Computed values

HSE06 hybrid DFT gives a (010) film of RuSnSe (about 9 Å thick (on the ordered crystal's own axes)) an E_vac − EF of 4.59 eV.